DD-RSH-CAM gives Ti_i in ordered GeSe0.75S0.25 (space group P-1) (alloy with an ordered atomic arrangement) a Ti–S nearest-neighbour bond length for charge +3 of 2.36 angstrom, a Ti–S nearest-neighbour bond length for charge +2 of 2.40 angstrom, a Ti–S nearest-neighbour bond length for charge 0 of 2.45 angstrom and a Ti–S nearest-neighbour bond length for charge -1 of 2.29 angstrom.